Relaxed structures from a DFT study of Li on Ga's site next to Zn on Ga's site in GaN (P63mc)

They can include metastable forms and reference structures, such as a clean host or a free molecule. Learned potentials proposed many of the starting structures, and made any amorphous part.

A periodic cell (Ga76LiN78Zn, charge -2, net moment 1 μB), relaxed in HSE06:
156
Lattice="11.1438 -2.7574 5.1846 -1.592 -8.2721 10.3692 6.3679 -5.5148 -10.3692" pbc="T T T"
N 7.958 -6.452 -8.394
Ga 6.357 -7.353 -7.773
N 6.364 -7.353 -5.818
N 9.548 -7.356 -5.816
N 12.713 -7.352 -5.819
N 4.767 -4.603 -5.817
Ga 6.367 -9.194 -5.179
Ga 9.549 -9.194 -5.178
Ga 4.772 -6.432 -5.183
Ga 7.956 -6.435 -5.182
Ga 11.141 -6.435 -5.181
N 6.375 -9.189 -3.239
N 9.56 -9.177 -3.225
N 12.736 -9.19 -3.23
N 15.916 -9.199 -3.229
N 4.778 -6.439 -3.226
N 7.96 -6.433 -3.226
N 11.145 -6.429 -3.227
N 3.191 -3.687 -3.227
N 6.369 -3.677 -3.239
Ga 4.769 -10.117 -2.559
Ga 7.959 -10.12 -2.594
Ga 11.144 -10.109 -2.594
Ga 14.332 -10.107 -2.597
Ga 6.369 -7.365 -2.585
Ga 9.554 -7.347 -2.589
Ga 12.745 -7.348 -2.596
Ga 15.953 -7.34 -2.619
Ga 4.781 -4.6 -2.597
Ga 7.959 -4.593 -2.597
N 4.782 -10.026 -0.667
N 6.555 -12.974 -0.642
N 7.969 -10.099 -0.632
N 11.146 -10.106 -0.636
N 14.325 -10.109 -0.641
N 3.171 -7.334 -0.635
N 6.385 -7.335 -0.633
N 9.557 -7.344 -0.634
N 12.735 -7.349 -0.637
N 4.782 -4.598 -0.639
N 7.963 -4.587 -0.642
N 11.143 -4.593 -0.647
N 3.191 -1.854 -0.635
Li 4.65 -11.876 0.012
Ga 7.995 -11.92 0.031
Ga 11.156 -11.947 0.002
Ga 14.333 -11.948 0.005
Ga 3.215 -9.208 -0.016
Ga 6.339 -9.205 -0.01
Ga 9.551 -9.183 0.001
Ga 12.738 -9.187 0.001
Ga 4.778 -6.444 -0.007
Ga 7.962 -6.425 0.002
Ga 11.147 -6.425 0.005
Ga 14.333 -6.432 -0.001
Ga 3.188 -3.687 -0.002
Ga 6.37 -3.675 0
Ga 1.583 -0.963 0.029
N 14.314 -11.931 1.944
N 9.55 -3.68 1.943
N 9.543 -14.707 1.956
N 4.789 -11.958 2.014
N 7.972 -11.943 1.977
N 11.143 -11.946 1.956
N 3.185 -9.19 1.95
N 6.372 -9.186 1.957
N 9.551 -9.191 1.957
N 12.733 -9.186 1.954
N 1.59 -6.433 1.954
N 4.775 -6.434 1.952
N 7.958 -6.431 1.957
N 11.135 -6.443 1.957
N 3.186 -3.681 1.954
N 6.366 -3.677 1.955
Ga 6.345 -12.857 2.578
Ga 9.555 -12.868 2.599
Ga 12.743 -12.871 2.592
Ga 4.779 -10.148 2.564
Ga 7.953 -10.106 2.595
Ga 11.144 -10.109 2.592
Ga 14.326 -10.112 2.599
Ga 3.185 -7.363 2.587
Ga 6.366 -7.358 2.588
Ga 9.548 -7.352 2.592
Ga 12.734 -7.347 2.591
Ga 1.591 -4.596 2.592
Ga 4.778 -4.6 2.594
Ga 7.968 -4.588 2.599
Ga 11.15 -4.585 2.588
Ga 3.182 -1.842 2.6
Ga 6.367 -1.834 2.599
N 14.257 -15.67 4.516
N 12.734 -12.866 4.544
N 1.595 -10.11 4.539
N 11.141 -10.11 4.546
N 3.184 -7.353 4.539
N 6.364 -7.357 4.546
N 9.547 -7.359 4.547
N 12.73 -7.349 4.548
N 1.592 -4.59 4.538
N 4.773 -4.598 4.549
N 7.95 -4.616 4.549
N 11.136 -4.604 4.549
N 6.38 -12.876 4.558
N 9.556 -12.867 4.552
N 4.774 -10.103 4.551
N 7.958 -10.11 4.552
Ga 12.765 -14.724 5.169
Ga 4.775 -11.95 5.158
Ga 7.959 -11.953 5.182
Ga 11.156 -11.954 5.184
Ga 3.183 -9.191 5.182
Ga 6.359 -9.194 5.181
Ga 9.55 -9.195 5.185
Ga 12.733 -9.189 5.185
Ga 1.592 -6.431 5.201
Ga 4.772 -6.437 5.186
Ga 7.954 -6.437 5.183
Ga 11.135 -6.432 5.182
Ga 6.372 -3.674 5.18
Ga 9.547 -3.642 5.173
N 12.734 -14.708 7.137
N 7.962 -11.948 7.137
N 11.146 -11.946 7.138
N 3.182 -9.189 7.141
N 6.367 -9.192 7.137
N 9.552 -9.193 7.136
N 1.649 -6.397 7.119
N 4.789 -6.434 7.14
N 7.961 -6.437 7.137
N 11.144 -6.437 7.136
Ga 9.556 -12.864 7.776
Ga 12.746 -12.872 7.768
Ga 1.575 -10.104 7.771
Ga 4.769 -10.11 7.77
Ga 7.958 -10.111 7.774
Ga 11.145 -10.111 7.786
Ga 6.371 -7.354 7.776
Ga 9.553 -7.353 7.775
Zn -0.046 -7.325 7.751
Ga 3.171 -7.342 7.772
N 4.773 -10.11 9.727
N 7.954 -10.11 9.716
N 11.14 -10.106 9.731
N 3.203 -7.351 9.735
N 6.374 -7.353 9.727
N 9.553 -7.345 9.717
Ga 7.964 -11.941 10.371
Ga 11.146 -11.948 10.384
Ga 3.181 -9.19 10.369
Ga 6.368 -9.193 10.372
Ga 9.541 -9.183 10.386
N 11.14 -12.014 12.302
N 6.343 -9.187 12.312
N 9.471 -9.144 12.289
Ga 7.961 -10.098 12.993

A periodic cell (Ga76LiN78Zn, charge -1, net moment 2 μB), relaxed in HSE06:
156
Lattice="11.1438 -2.7574 5.1846 -1.592 -8.2721 10.3692 6.3679 -5.5148 -10.3692" pbc="T T T"
N 7.962 -6.447 -8.406
Ga 6.364 -7.354 -7.777
N 9.55 -7.354 -5.822
N 12.717 -7.354 -5.824
N 6.367 -7.35 -5.823
N 4.772 -4.598 -5.818
Ga 6.377 -9.189 -5.187
Ga 9.549 -9.193 -5.177
Ga 4.776 -6.431 -5.184
Ga 7.96 -6.433 -5.185
Ga 11.138 -6.434 -5.182
N 6.383 -9.177 -3.239
N 9.563 -9.169 -3.227
N 12.737 -9.188 -3.231
N 15.918 -9.195 -3.228
N 4.782 -6.437 -3.228
N 7.966 -6.427 -3.23
N 11.149 -6.426 -3.23
N 3.193 -3.687 -3.227
N 6.371 -3.676 -3.235
Ga 7.97 -10.127 -2.596
Ga 11.142 -10.11 -2.597
Ga 14.328 -10.108 -2.596
Ga 4.789 -10.037 -2.561
Ga 6.379 -7.347 -2.588
Ga 9.559 -7.345 -2.59
Ga 12.739 -7.349 -2.592
Ga 15.93 -7.35 -2.598
Ga 4.78 -4.595 -2.595
Ga 7.962 -4.591 -2.596
N 4.779 -10.021 -0.66
N 7.97 -10.097 -0.633
N 11.149 -10.107 -0.638
N 14.328 -10.107 -0.64
N 3.175 -7.336 -0.639
N 6.381 -7.338 -0.636
N 9.558 -7.344 -0.636
N 12.736 -7.348 -0.637
N 4.783 -4.6 -0.639
N 7.963 -4.59 -0.641
N 11.145 -4.592 -0.644
N 3.196 -1.856 -0.639
N 6.419 -12.896 -0.461
Zn 4.728 -11.92 -0.021
Ga 8.007 -11.928 0.005
Ga 11.157 -11.948 -0.004
Ga 14.332 -11.945 -0.008
Ga 3.191 -9.184 -0.003
Ga 6.367 -9.189 0
Ga 9.556 -9.183 -0.001
Ga 12.737 -9.186 -0.002
Ga 4.779 -6.438 -0.002
Ga 7.965 -6.428 0.001
Ga 11.147 -6.425 0.007
Ga 14.33 -6.427 0.005
Ga 3.19 -3.686 -0.004
Ga 6.37 -3.677 -0.001
Ga 9.557 -3.679 -0.004
Ga 1.597 -0.969 0.004
N 14.318 -11.935 1.942
N 9.544 -3.694 1.945
N 9.549 -14.707 1.951
N 4.783 -11.954 2.01
N 7.972 -11.947 1.966
N 11.149 -11.948 1.953
N 3.184 -9.189 1.953
N 6.369 -9.191 1.958
N 9.551 -9.196 1.956
N 12.734 -9.188 1.952
N 1.591 -6.434 1.953
N 4.774 -6.437 1.953
N 7.956 -6.44 1.956
N 11.13 -6.45 1.958
N 3.187 -3.682 1.952
N 6.367 -3.68 1.955
Ga 6.364 -12.867 2.585
Ga 9.558 -12.87 2.593
Ga 12.739 -12.867 2.594
Ga 4.776 -10.122 2.587
Ga 7.957 -10.109 2.594
Ga 11.145 -10.11 2.591
Ga 14.326 -10.097 2.595
Ga 3.182 -7.356 2.596
Ga 6.364 -7.358 2.593
Ga 9.549 -7.359 2.593
Ga 12.735 -7.345 2.588
Ga 1.594 -4.598 2.595
Ga 4.775 -4.601 2.594
Ga 7.958 -4.606 2.596
Ga 11.163 -4.591 2.587
Ga 3.185 -1.844 2.595
Ga 6.357 -1.842 2.595
N 14.252 -15.67 4.525
N 9.556 -12.868 4.547
N 12.737 -12.867 4.544
N 1.593 -10.107 4.544
N 11.143 -10.111 4.545
N 3.181 -7.352 4.544
N 6.363 -7.357 4.547
N 9.547 -7.36 4.549
N 12.734 -7.351 4.545
N 1.593 -4.592 4.54
N 4.773 -4.598 4.548
N 7.95 -4.612 4.548
N 6.376 -12.872 4.551
N 4.774 -10.106 4.551
N 7.959 -10.111 4.55
N 11.135 -4.606 4.55
Ga 12.733 -14.714 5.182
Ga 7.961 -11.952 5.182
Ga 4.776 -11.949 5.173
Ga 11.15 -11.95 5.184
Ga 3.18 -9.188 5.189
Ga 6.362 -9.194 5.183
Ga 9.551 -9.196 5.185
Ga 12.732 -9.186 5.185
Ga 1.595 -6.428 5.232
Ga 4.769 -6.437 5.19
Ga 7.953 -6.441 5.183
Ga 11.139 -6.437 5.18
Ga 6.366 -3.678 5.183
Ga 9.546 -3.676 5.184
N 12.735 -14.706 7.139
N 7.964 -11.949 7.135
N 11.148 -11.946 7.137
N 3.181 -9.189 7.142
N 6.367 -9.192 7.138
N 9.555 -9.193 7.141
N 1.636 -6.39 7.137
N 4.79 -6.434 7.141
N 7.962 -6.435 7.137
N 11.147 -6.436 7.135
Li 0.091 -7.406 7.718
Ga 9.559 -12.863 7.78
Ga 12.74 -12.868 7.779
Ga 1.565 -10.096 7.765
Ga 4.766 -10.107 7.771
Ga 7.956 -10.113 7.765
Ga 11.151 -10.113 7.784
Ga 6.369 -7.353 7.773
Ga 3.158 -7.336 7.765
Ga 9.555 -7.349 7.764
N 4.777 -10.112 9.728
N 7.955 -10.113 9.717
N 11.148 -10.11 9.738
N 3.208 -7.353 9.731
N 6.378 -7.354 9.727
N 9.557 -7.342 9.717
Ga 9.557 -9.191 10.309
Ga 11.145 -11.951 10.417
Ga 3.182 -9.19 10.361
Ga 6.367 -9.192 10.36
N 9.345 -9.071 12.246
N 11.129 -12.007 12.321
N 6.353 -9.188 12.31
Ga 7.904 -10.157 12.994

A periodic cell (Ga76LiN78Zn, charge +1, net moment 2 μB), relaxed in HSE06:
156
Lattice="11.1438 -2.7574 5.1846 -1.592 -8.2721 10.3692 6.3679 -5.5148 -10.3692" pbc="T T T"
N 7.968 -6.438 -8.413
Ga 6.368 -7.359 -7.79
N 6.376 -7.364 -5.837
N 9.559 -7.356 -5.814
N 12.734 -7.331 -5.788
N 4.775 -4.598 -5.824
Ga 6.371 -9.202 -5.192
Ga 4.782 -6.452 -5.229
Ga 7.96 -6.451 -5.218
Ga 11.15 -6.426 -5.171
N 4.794 -6.459 -3.255
N 6.37 -3.612 -3.332
N 6.367 -9.225 -3.243
N 9.545 -9.19 -3.223
N 12.732 -9.188 -3.232
N 15.922 -9.195 -3.226
N 7.945 -6.456 -3.245
N 11.134 -6.434 -3.222
N 3.216 -3.691 -3.197
Ga 4.845 -4.608 -2.809
Ga 7.901 -4.601 -2.803
Ga 4.768 -10.132 -2.6
Ga 7.964 -10.13 -2.597
Ga 11.147 -10.109 -2.596
Ga 14.321 -10.112 -2.603
Ga 6.369 -7.41 -2.613
Ga 9.554 -7.354 -2.602
Ga 12.731 -7.354 -2.592
Ga 15.911 -7.357 -2.603
N 5.702 -4.889 -0.838
N 6.965 -4.894 -0.838
N 6.368 -7.533 -0.658
N 3.209 -7.321 -0.651
N 11.185 -4.63 -0.656
N 6.363 -12.858 -0.642
N 4.752 -10.145 -0.642
N 7.979 -10.14 -0.643
N 11.143 -10.091 -0.639
N 14.33 -10.103 -0.645
N 12.732 -7.355 -0.627
N 9.526 -7.323 -0.642
N 3.197 -1.813 -0.642
Ga 4.754 -11.971 0.004
Ga 7.97 -11.964 0.004
Ga 11.143 -11.938 -0.004
Ga 14.33 -11.94 -0.004
Ga 6.368 -9.321 0.008
Ga 9.554 -9.203 -0.002
Ga 12.739 -9.191 -0.006
Ga 4.843 -6.631 0.042
Ga 7.893 -6.628 0.047
Ga 11.143 -6.42 0.008
Ga 14.322 -6.431 -0.02
Ga 1.572 -0.876 0.006
Ga 2.902 -3.484 0.128
Li 6.42 -3.335 0.24
N 3.179 -9.181 1.94
N 4.782 -6.43 1.938
N 7.95 -6.431 1.941
N 9.557 -14.692 1.965
N 4.775 -11.952 1.961
N 7.96 -11.948 1.958
N 11.142 -11.937 1.955
N 14.334 -11.944 1.957
N 6.372 -9.201 1.953
N 9.55 -9.185 1.95
N 12.743 -9.189 1.956
N 1.593 -6.436 1.956
N 11.153 -6.438 1.964
N 3.181 -3.675 1.968
N 9.543 -3.686 2.039
N 6.367 -3.655 2.081
Ga 6.374 -12.865 2.586
Ga 9.558 -12.86 2.597
Ga 12.733 -12.865 2.586
Ga 4.77 -10.103 2.574
Ga 7.965 -10.115 2.597
Ga 11.145 -10.107 2.589
Ga 14.329 -10.113 2.572
Ga 3.179 -7.351 2.598
Ga 6.369 -7.365 2.611
Ga 12.742 -7.358 2.578
Ga 9.557 -7.35 2.59
Ga 1.578 -4.615 2.62
Ga 4.821 -4.577 2.596
Ga 7.933 -4.567 2.603
Ga 11.136 -4.597 2.611
Ga 3.208 -1.807 2.616
Ga 6.375 -1.839 2.619
N 6.375 -12.871 4.547
N 12.733 -12.854 4.545
N 1.607 -10.111 4.548
N 4.779 -10.081 4.512
N 7.965 -10.111 4.549
N 11.158 -10.098 4.544
N 9.542 -7.359 4.538
N 12.749 -7.356 4.544
N 3.186 -7.348 4.539
N 6.365 -7.349 4.542
N 14.313 -15.63 4.566
N 9.551 -12.858 4.557
N 1.596 -4.6 4.552
N 4.761 -4.603 4.556
N 7.961 -4.612 4.572
N 11.156 -4.602 4.569
Ga 4.778 -11.91 5.095
Ga 12.73 -14.697 5.197
Ga 14.32 -11.963 5.176
Ga 7.967 -11.942 5.181
Ga 11.144 -11.941 5.187
Ga 3.191 -9.182 5.18
Ga 6.371 -9.184 5.181
Ga 9.555 -9.195 5.187
Ga 12.743 -9.198 5.2
Ga 1.59 -6.443 5.188
Ga 4.772 -6.43 5.195
Ga 7.95 -6.433 5.197
Ga 11.096 -6.434 5.191
Ga 3.188 -3.684 5.193
Ga 6.365 -3.673 5.169
Ga 9.538 -3.683 5.184
N 11.136 -11.946 7.137
N 3.178 -9.183 7.123
N 6.371 -9.176 7.114
N 9.553 -9.196 7.132
N 1.59 -6.445 7.136
N 4.774 -6.432 7.143
N 7.961 -6.438 7.142
N 11.148 -6.445 7.136
N 12.733 -14.699 7.152
N 7.932 -11.958 7.174
Ga 9.551 -12.873 7.794
Ga 12.73 -12.862 7.776
Ga 1.606 -10.097 7.764
Ga 4.781 -10.063 7.804
Ga 7.944 -10.089 7.788
Ga 11.134 -10.115 7.782
Ga -0.006 -7.358 7.766
Ga 3.185 -7.353 7.783
Ga 9.543 -7.36 7.779
Ga 6.366 -7.35 7.788
N 11.141 -10.111 9.734
N 4.782 -9.987 9.687
N 7.944 -10.024 9.703
N 3.177 -7.333 9.732
N 6.374 -7.305 9.735
N 9.559 -7.336 9.727
Ga 11.156 -11.956 10.366
Ga 3.237 -9.17 10.376
Ga 6.35 -9.163 10.363
Ga 9.544 -9.169 10.362
Zn 8.207 -11.773 10.49
N 11.144 -11.963 12.328
N 6.366 -9.177 12.332
N 9.543 -9.205 12.32
Ga 7.939 -10.11 12.977

A periodic cell (Ga76LiN78Zn, net moment 1 μB), relaxed in HSE06:
156
Lattice="11.1438 -2.7574 5.1846 -1.592 -8.2721 10.3692 6.3679 -5.5148 -10.3692" pbc="T T T"
N 7.968 -6.441 -8.419
Ga 6.368 -7.358 -7.787
N 6.375 -7.36 -5.84
N 9.557 -7.353 -5.816
N 12.734 -7.33 -5.795
N 4.774 -4.599 -5.839
Ga 6.371 -9.194 -5.19
Ga 9.555 -9.193 -5.175
Ga 4.784 -6.441 -5.213
Ga 7.956 -6.44 -5.201
Ga 11.148 -6.426 -5.17
N 6.369 -3.594 -3.359
N 4.796 -6.449 -3.259
N 7.941 -6.446 -3.25
N 6.367 -9.224 -3.245
N 9.543 -9.185 -3.221
N 12.732 -9.185 -3.231
N 15.922 -9.197 -3.233
N 11.133 -6.434 -3.221
N 3.229 -3.696 -3.191
Ga 4.884 -4.59 -2.702
Ga 7.859 -4.582 -2.688
Ga 4.771 -10.128 -2.598
Ga 7.961 -10.125 -2.594
Ga 11.143 -10.102 -2.593
Ga 14.322 -10.11 -2.601
Ga 6.369 -7.401 -2.598
Ga 15.91 -7.358 -2.606
Ga 9.538 -7.341 -2.595
Ga 12.73 -7.35 -2.587
N 5.668 -4.945 -0.893
N 7.035 -4.949 -0.895
N 6.368 -7.561 -0.65
N 11.184 -4.629 -0.655
N 6.364 -12.862 -0.645
N 4.752 -10.153 -0.643
N 7.979 -10.148 -0.643
N 11.136 -10.085 -0.636
N 14.33 -10.1 -0.645
N 12.734 -7.351 -0.624
N 3.225 -7.311 -0.644
N 9.511 -7.311 -0.635
N 3.199 -1.815 -0.644
Ga 4.753 -11.972 0
Ga 7.972 -11.965 0.002
Ga 11.14 -11.932 -0.004
Ga 14.33 -11.935 -0.002
Ga 6.368 -9.318 0.013
Ga 3.189 -9.186 -0.012
Ga 9.54 -9.182 -0.004
Ga 12.739 -9.189 -0.004
Ga 4.883 -6.545 0.012
Ga 7.854 -6.536 0.016
Ga 11.133 -6.423 0.005
Ga 14.335 -6.439 -0.003
Ga 1.574 -0.882 0.002
Ga 2.92 -3.493 0.121
Li 6.415 -3.399 0.185
N 3.178 -9.184 1.94
N 4.785 -6.435 1.942
N 7.949 -6.436 1.945
N 9.556 -14.693 1.963
N 4.774 -11.956 1.954
N 7.962 -11.952 1.955
N 11.141 -11.937 1.956
N 14.335 -11.94 1.958
N 6.373 -9.212 1.96
N 9.549 -9.188 1.953
N 12.745 -9.189 1.957
N 1.595 -6.437 1.956
N 11.154 -6.441 1.964
N 3.184 -3.676 1.965
N 9.542 -3.688 2.037
N 6.367 -3.658 2.062
Ga 6.374 -12.868 2.584
Ga 9.557 -12.862 2.601
Ga 12.736 -12.862 2.586
Ga 4.769 -10.107 2.573
Ga 7.965 -10.12 2.601
Ga 11.147 -10.104 2.589
Ga 14.345 -10.101 2.578
Ga 3.191 -7.35 2.59
Ga 6.37 -7.368 2.601
Ga 12.752 -7.355 2.575
Ga 9.547 -7.349 2.581
Ga 1.58 -4.616 2.616
Ga 4.826 -4.587 2.59
Ga 7.929 -4.578 2.595
Ga 11.135 -4.601 2.605
Ga 3.207 -1.809 2.616
Ga 6.375 -1.847 2.607
N 6.373 -12.872 4.532
N 12.738 -12.849 4.546
N 1.608 -10.116 4.549
N 4.778 -10.083 4.508
N 11.161 -10.098 4.546
N 6.365 -7.351 4.542
N 9.544 -7.361 4.538
N 12.752 -7.356 4.544
N 3.186 -7.348 4.538
N 14.311 -15.632 4.562
N 9.547 -12.857 4.561
N 7.965 -10.117 4.554
N 1.596 -4.598 4.55
N 4.761 -4.6 4.556
N 7.958 -4.612 4.57
N 11.155 -4.605 4.565
Ga 4.777 -11.917 5.102
Ga 12.73 -14.693 5.192
Ga 7.951 -11.952 5.202
Ga 11.144 -11.942 5.187
Ga 3.192 -9.184 5.178
Ga 6.369 -9.187 5.179
Ga 9.555 -9.198 5.187
Ga 12.756 -9.202 5.196
Ga 1.592 -6.442 5.186
Ga 4.773 -6.43 5.191
Ga 7.949 -6.435 5.193
Ga 11.1 -6.437 5.188
Ga 6.365 -3.671 5.169
Ga 9.537 -3.686 5.179
N 12.731 -14.699 7.146
N 11.133 -11.948 7.138
N 3.176 -9.176 7.121
N 6.372 -9.169 7.114
N 9.553 -9.197 7.133
N 1.59 -6.442 7.134
N 4.774 -6.427 7.143
N 7.962 -6.435 7.141
N 11.149 -6.446 7.134
N 7.916 -11.964 7.183
Ga 9.538 -12.87 7.793
Ga 12.731 -12.864 7.776
Ga 1.609 -10.105 7.759
Ga 4.781 -10.072 7.794
Ga 7.941 -10.096 7.785
Ga 11.137 -10.115 7.781
Ga -0.005 -7.359 7.763
Ga 3.186 -7.351 7.782
Ga 9.543 -7.36 7.778
Ga 6.366 -7.348 7.788
N 11.141 -10.111 9.733
N 4.784 -9.997 9.684
N 7.944 -10.022 9.703
N 3.18 -7.337 9.731
N 6.373 -7.303 9.736
N 9.559 -7.334 9.726
Ga 11.156 -11.96 10.363
Ga 3.241 -9.176 10.372
Ga 6.346 -9.167 10.36
Ga 9.544 -9.169 10.361
Zn 8.193 -11.779 10.483
N 11.145 -11.964 12.326
N 6.366 -9.175 12.33
N 9.543 -9.205 12.319
Ga 7.938 -10.112 12.972

A periodic cell (Ga76LiN78Zn, charge -1, net moment 2 μB), relaxed in HSE06:
156
Lattice="11.1438 -2.7574 5.1846 -1.592 -8.2721 10.3692 6.3679 -5.5148 -10.3692" pbc="T T T"
N 7.956 -6.437 -8.415
Ga 6.361 -7.355 -7.786
N 6.365 -7.355 -5.835
N 9.554 -7.354 -5.828
N 12.732 -7.329 -5.797
N 4.773 -4.594 -5.84
Ga 6.367 -9.191 -5.189
Ga 4.782 -6.427 -5.191
Ga 7.957 -6.444 -5.211
Ga 11.14 -6.429 -5.18
N 7.947 -6.453 -3.264
N 6.376 -3.6 -3.347
N 6.363 -9.216 -3.242
N 9.54 -9.19 -3.226
N 12.729 -9.185 -3.231
N 15.914 -9.192 -3.233
N 4.796 -6.427 -3.237
N 11.132 -6.435 -3.228
N 3.222 -3.691 -3.202
Ga 7.891 -4.584 -2.708
Ga 4.768 -10.125 -2.596
Ga 7.955 -10.124 -2.594
Ga 11.14 -10.105 -2.596
Ga 14.32 -10.106 -2.596
Ga 6.369 -7.388 -2.587
Ga 15.908 -7.356 -2.604
Ga 9.539 -7.347 -2.601
Ga 12.729 -7.349 -2.59
Ga 4.881 -4.566 -2.617
N 5.846 -4.935 -0.885
N 7.204 -4.947 -0.896
N 11.177 -4.632 -0.661
N 6.358 -12.877 -0.64
N 4.751 -10.153 -0.641
N 7.972 -10.148 -0.641
N 11.14 -10.094 -0.638
N 14.333 -10.095 -0.639
N 6.364 -7.541 -0.639
N 12.737 -7.353 -0.629
N 3.226 -7.311 -0.638
N 9.531 -7.336 -0.641
N 3.182 -1.836 -0.635
Ga 4.756 -11.977 -0.001
Ga 7.961 -11.972 -0.001
Ga 11.135 -11.941 -0.005
Ga 14.329 -11.931 0.002
Ga 6.361 -9.301 0.012
Ga 3.192 -9.175 -0.012
Ga 9.544 -9.195 -0.004
Ga 12.738 -9.188 -0.001
Ga 7.888 -6.554 0.017
Ga 4.878 -6.457 0.008
Ga 11.137 -6.428 0.004
Ga 14.335 -6.437 0.006
Ga 3.147 -3.685 0.003
Ga 1.588 -0.926 0.002
Li 6.41 -3.399 0.187
N 3.178 -9.181 1.941
N 4.785 -6.429 1.95
N 7.952 -6.441 1.948
N 9.549 -14.696 1.958
N 4.77 -11.952 1.954
N 7.958 -11.951 1.953
N 11.139 -11.939 1.955
N 14.334 -11.934 1.961
N 6.37 -9.21 1.961
N 9.549 -9.19 1.952
N 12.743 -9.189 1.956
N 1.589 -6.433 1.952
N 11.149 -6.44 1.958
N 3.17 -3.674 1.964
N 9.535 -3.688 2.033
N 6.361 -3.659 2.068
Ga 6.369 -12.871 2.581
Ga 9.552 -12.869 2.592
Ga 12.735 -12.859 2.587
Ga 4.766 -10.105 2.575
Ga 7.963 -10.118 2.597
Ga 11.148 -10.104 2.59
Ga 14.346 -10.09 2.59
Ga 6.365 -7.362 2.597
Ga 12.747 -7.352 2.597
Ga 3.188 -7.341 2.582
Ga 9.549 -7.348 2.591
Ga 1.585 -4.596 2.595
Ga 4.798 -4.572 2.586
Ga 7.922 -4.58 2.593
Ga 11.129 -4.602 2.607
Ga 3.192 -1.833 2.585
Ga 6.366 -1.846 2.601
N 6.371 -12.869 4.532
N 12.739 -12.847 4.546
N 1.602 -10.114 4.545
N 4.773 -10.084 4.512
N 7.962 -10.113 4.55
N 11.154 -10.104 4.545
N 9.531 -7.355 4.544
N 12.688 -7.353 4.544
N 3.179 -7.347 4.536
N 6.358 -7.35 4.543
N 1.586 -4.598 4.547
N 14.307 -15.63 4.56
N 9.548 -12.859 4.553
N 4.758 -4.599 4.562
N 7.952 -4.61 4.57
N 11.139 -4.6 4.563
Ga 4.772 -11.919 5.115
Ga 12.728 -14.691 5.189
Ga 7.954 -11.948 5.188
Ga 11.143 -11.941 5.183
Ga 3.185 -9.183 5.179
Ga 6.365 -9.185 5.177
Ga 9.555 -9.191 5.184
Ga 12.751 -9.182 5.184
Ga 1.585 -6.438 5.182
Ga 4.767 -6.429 5.188
Ga 7.945 -6.434 5.193
Ga 11.113 -6.433 5.191
Ga 3.179 -3.678 5.185
Ga 6.36 -3.671 5.166
Ga 9.535 -3.685 5.178
N 12.729 -14.697 7.143
N 11.135 -11.946 7.135
N 3.172 -9.18 7.121
N 6.372 -9.169 7.113
N 9.551 -9.193 7.132
N 1.583 -6.443 7.134
N 4.768 -6.431 7.142
N 7.955 -6.432 7.145
N 11.133 -6.438 7.142
N 7.935 -11.956 7.162
Ga 9.543 -12.871 7.786
Ga 12.731 -12.861 7.775
Ga 1.601 -10.109 7.783
Ga 4.78 -10.076 7.794
Ga 7.942 -10.095 7.781
Ga 11.138 -10.11 7.776
Ga -0.01 -7.364 7.77
Ga 3.179 -7.356 7.782
Ga 9.541 -7.355 7.779
Ga 6.362 -7.348 7.788
N 11.135 -10.113 9.731
N 4.779 -9.992 9.684
N 7.94 -10.026 9.701
N 3.174 -7.34 9.731
N 6.373 -7.303 9.737
N 9.553 -7.335 9.73
Ga 11.148 -11.962 10.365
Ga 3.213 -9.197 10.361
Ga 6.34 -9.168 10.358
Ga 9.538 -9.173 10.361
Zn 8.166 -11.796 10.472
N 11.138 -11.965 12.324
N 6.363 -9.173 12.329
N 9.54 -9.204 12.32
Ga 7.934 -10.114 12.971
